H3Si-OSiH3 / CCSD(T) at the basis limit / Si–O bond dissociation energy: 5.621 eV / reaction energy with atomic fluorine: -0.909 eV / ΔE$_{rxn}$ (with CF radical): -1.785 eV
H$_3$Si–OCH$_3$ species / ωB97M-V (PySCF, basis: jun-cc-pV(Q+d)Z) / Si–O bond dissociation energy: 4.708 eV